Computed values

Task: estimate the DFT-PBEsol result for Cu(100) with Pb in a quarter of its top layer (remark: the added element's arrangement is assumed).
Answer: WF 4.13 eV